Computed values

HSE06 gives the (101) surface of Cu(SCN)2 in P-1 (ending in Cu(SCN)2 over Cu(SCN)2, from the bulk band edges) an electron affinity χ of 4.7 eV. HSE06 predicts that α-calcium zinc phosphate(001) (outermost layer O, subsurface Zn, from the bulk band edges) has an E$_{vac}$ − E$_{VBM}$ of 9.0 eV. HSE06 predicts that KNaGeO$_3$(110) in Pna2$_1$ (outermost layer Na, subsurface KO, from the bulk band edges) has an electron affinity χ of 0.2 eV. r2SCAN with HSE06 band edges predicts that Se$_{O}$ in lanthanum oxyselenide (La$_2$O$_2$Se) in P$\bar{3}$m1 (in the growth that favours it most) has a defect formation energy ΔH$_D$,q (q = +1, E$_F$ = E$_V$) of 1.36 eV, a defect formation energy ΔH$_D$,q (q = 0, E$_F$ = E$_V$) of 1.86 eV and a defect formation energy ΔH$_D$,q (q = -1, E$_F$ = E$_V$) of 4.91 eV.